{"formula": "Zr4C3O", "sg": "Cmmm, orthorhombic", "case": "(201) surface plane", "xc": "r2SCAN", "surface energy [J/m²]": 1.62}
{"formula": "CuBe2GaS4", "sg": "I-42m", "case": "(110) surface", "xc": "HSE06, as a correction to r²SCAN+rVV10", "remark": "from the mean of two faces 0.3 eV apart", "ionisation energy by HSE06 [eV]": 6.32, "electron affinity by HSE06 at the most stable face [eV]": 2.92}
{"formula": "LaNi3In2", "sg": "P-62m, hexagonal", "case": "(10-10) surface plane", "xc": "r2SCAN", "adsorption energy of whole H2S in r2SCAN [eV]": -0.67}
{"formula": "cubic boron arsenide", "case": "(211) surface plane", "xc": "r2SCAN", "remark": "may be polar", "surface energy [J/m²]": 1.91}
{"formula": "Fe5Ni3", "sg": "Cmmm, orthorhombic", "case": "(221) surface plane", "xc": "r2SCAN", "surface energy [J/m²]": 2.33}
{"formula": "MgSi23", "sg": "Pm-3n", "xc": "r2SCAN", "bulk modulus [GPa]": 81}
{"formula": "Ba2HfO4", "sg": "I4/mmm", "xc": "r²SCAN+rVV10", "density [g/cm³]": 7.42, "energy above competing phases [meV/atom]": -9, "cohesive energy [eV/atom]": 6.71}
{"formula": "Al5C3N", "sg": "P63mc, hexagonal", "xc": "the study of doping limits (r²SCAN+rVV10, against HSE06's band edges)", "n-type doping limit below the conduction-band bottom [eV]": 0.47, "p-type doping limit above the valence-band top [eV]": 1.18}
{"formula": "orthorhombic lanthanum gallate", "sg": "Pnma, orthorhombic", "xc": "HSEsol", "energy of formation [eV per atom]": -2.91}
{"formula": "Hf3Si2", "sg": "P4/mbm, tetragonal", "case": "(210) surface plane", "xc": "r2SCAN", "surface energy [J/m²]": 2.39}
{"formula": "Ra3Er2O5I2", "sg": "I4/mmm, tetragonal", "case": "(001) surface plane", "xc": "r2SCAN", "remark": "4f levels left out", "semilocal ionisation energy [eV]": 6.60, "semilocal electron affinity [eV]": 2.10}
{"formula": "V5P3N", "sg": "P63/mcm, hexagonal", "case": "(10-11) surface plane", "xc": "r2SCAN", "surface energy [J/m²]": 1.49}